Compound  Space group  Theory  Result
La3AlO  Pm-3m  r2SCAN  r2SCAN product λ⟨ω²⟩ of EPC constant and mean square phonon frequency 97 meV²; ω_ln 13.0 meV
Li2HgCl4  I-42m  LDA  computed smallest direct gap 2.75 eV